Simulation summary

crystal  system  functional  remark  result
amorphous SiO₂ with 4.1 OH groups/nm²  C atom (in C12H14Hf; bonded to 3 C and Hf; one of 2 alike) of the adsorbed product of the step O-H* + O-Hf(MeCp)2(OMe)* → (O)2Hf(MeCp)2* + MeOH (earlier: Hf(MeCp)2Me(OMe) binds at O-H and loses Me as CH4), coverage 0.69 per nm²  PBEsol ΔSCF on r2SCAN+rVV10 geometries  its lab check passed, but had no case like this; one small patch, and a learned potential made the glass; the surface is metastable, as it has a lower form; the product may have lower forms  C 1s XPS binding energy referred to the vacuum level of the surface before adsorption and calibrated to a single measured peak 290.40 eV
pristine Ru(0001)  C atom (bonded to 3 H and Hf; one of 2 alike) of intact adsorbed HfCp2Me2, coverage 0.99 per nm²  PBEsol ΔSCF on r2SCAN+rVV10 geometries  its lab check passed, but had no case like this; at best metastable, as a reacted form is lower; the hole is probably overscreened in this small cell; a charge-transfer final state, so the main line may lie higher  carbon 1s electron binding energy below the Fermi level after calibration against a single experimental peak 283.63 eV